DFT results

At the HSE06 level, the radium aluminum indium telluride RaAlInTe4 (space group I222) (-2.4% uniaxial strain parallel to [100]) shows a longest distance from Ra to its first shell of neighbours of 3.724 Å and a mean transverse strain of 0.664 %.